Calculated properties

Ti3Si2 (P4/mbm), partner: Cu(111) by r2SCAN+rVV10 => adhesion energy per unit area on Cu(111) calculated with r2SCAN+rVV10 3.31 J m⁻², wetting ratio W_ad/2γ with Cu(111) (r²SCAN+rVV10) 0.89, interfacial energy γ with the copper (111) surface calculated using r2SCAN+rVV10 0.94 J m⁻²